Simulation summary

| Crystal | Symmetry | Theory | E_form [eV atom⁻¹] |
|---|---|---|---|
| CdBe4STe4 | Imm2 | MACE-MPA-0+D3(BJ) (machine-learned potential) | -0.41 |